[r²SCAN+rVV10] AlSi₂B₄O₅N₄(OH) [P1̄] (remark: no self-trapped carrier was found): hole self-trapping energy = 0.00 eV
[DFT (r2SCAN)] Pb2HfSnO6 [R3]: hole self-trapping energy = 0.40 eV, depth of the self-trapped hole's level = 1.26 eV
[r²SCAN+rVV10] BaAl₂Se₄ [I4̄]: hole self-trapping energy = 0.23 eV, depth of the self-trapped hole's level = 1.14 eV
[r²SCAN+rVV10] B₆O₃N₄ [P31m] (remark: no self-trapped carrier was found): hole self-trapping energy = 0.00 eV
[DFT (r2SCAN)] PbF2 [P42/mnm]: hole self-trapping energy = 1.02 eV, depth of the self-trapped hole's level = 2.67 eV
[DFT (r2SCAN)] tetragonal barium peroxide: hole self-trapping energy = 0.94 eV, depth of the self-trapped hole's level = 2.14 eV, depth of the level of a hole self-trapped on O = 2.14 eV
[DFT (r2SCAN)] BeB₂O₄ [R3̄]: hole self-trapping energy = 0.93 eV, depth of the self-trapped hole's level = 2.39 eV
[DFT (r2SCAN)] BaNb₂O₆ (barium metaniobate) [P3̄]: hole self-trapping energy = 0.75 eV, depth of the self-trapped hole's level = 2.34 eV
[DFT (r2SCAN)] LaVO₄ (lanthanum vanadate) [I4₁/a]: hole self-trapping energy = 0.35 eV, depth of the self-trapped hole's level = 1.14 eV
[r²SCAN+rVV10] SmOI (samarium oxyiodide) [P4/nmm]: hole self-trapping energy = 0.22 eV, depth of the self-trapped hole's level = 1.07 eV
[DFT (r2SCAN)] Cs2InAlF6 [Fm-3m]: hole self-trapping energy = 1.87 eV, depth of the self-trapped hole's level = 3.80 eV
[DFT (r2SCAN)] Sr₂AlNbO₆ (strontium aluminum niobate) [Fm3̄m]: hole self-trapping energy = 0.22 eV, depth of the self-trapped hole's level = 1.07 eV
[r²SCAN+rVV10] Mg5O4Te [Cmcm]: hole self-trapping energy = 0.36 eV, depth of the self-trapped hole's level = 1.19 eV
[DFT (r2SCAN)] α-lithium gallate: hole self-trapping energy = 0.65 eV, depth of the self-trapped hole's level = 1.92 eV
[DFT (r2SCAN)] beta-zinc orthophosphate [P2₁/c]: hole self-trapping energy = 0.86 eV, depth of the self-trapped hole's level = 2.22 eV, depth of the level of a hole self-trapped on O = 2.22 eV
[r²SCAN+rVV10] Si₁₂B₁₃O₂₄N₁₃ [P6̄] (remark: no self-trapped carrier was found): hole self-trapping energy = 0.00 eV